DFT-PBEsol gives a (11-20)-oriented surface of ordered AlAs0.25Sb0.75 in P3m1, #156 (8.5 Å film) a calculated minimum vertical band gap of 1.239 eV. DFT-PBEsol predicts that a neutral B-on-C antisite in LaCoBC in P4/nmm (32-atom cell, from the pure elements) has a ΔEf of -0.7 eV. DFT (r2SCAN) predicts that a (11-20)-oriented surface of ordered Ta0.5Nb0.5N in P-6m2, #187 (8.8 Å film) has an average DOS within approximately ±0.2 eV of the Fermi level of 0.509 states/eV per atom. hybrid DFT (HSE06) gives AlWO4 in C2/m, #12 a calculated largest Eg near the Fermi energy of 2.344 eV and a calculated occupied-unoccupied gap of 2.344 eV. HISS predicts that a V_C[0] center (site 8 of 8) in W3Si5C8 in Pm, #6 (64-atom cell) has an average DOS within approximately ±0.4 eV of the Fermi level of 0.202 states/eV per atom. DFT (r2SCAN) predicts that a (100)-oriented surface of In5Pt in I4/mcm, #140 (10.5 Å film) has a calculated bandgap energy of 0.0 eV. HISS gives a neutral Pt vacancy (next to 4 Mg and 8 Pt) in MgPt6Bi in P4/mmm (32-atom cell) an average DOS within approximately ±0.4 eV of the Fermi level of 0.344 states/eV per atom. WC predicts that ordered Hg0.25Mg0.25Zn0.5Te in Pm, #6 has a reciprocal of the direction-averaged inverse hole effective mass of 0.188 mₑ and an energy of mixing ΔE_mix (reference states: HgZn3Te4 and HgMg3Te4, both in space group Pmm2) of 4.249 meV/atom. hybrid DFT (HSE06) gives a (100)-oriented surface of Zn5PtLa6 in Cmmm, #65 (7.8 Å film) an average DOS within approximately ±0.2 eV of the Fermi level of 0.702 states/eV per atom. Measurements on Cu (Fm-3m) find a mean surface energy of 1.65 J/m² (solid-vapor). HSEsol gives the (0001) surface of Cu in R-3m (12.4 Å film) (remark: doubtful: it includes the strain energy of another functional's geometry) a surface energy σ of 1.5 J/m². r²SCAN+D3(BJ) predicts that UWC2 in Pnma has an average DOS within approximately ±0.4 eV of the Fermi level of 0.906 states/eV per atom. HISS gives a (100)-oriented surface of Al6P5Sb in C2, #5 (5.9 Å film) a calculated minimum vertical band gap of 0.972 eV.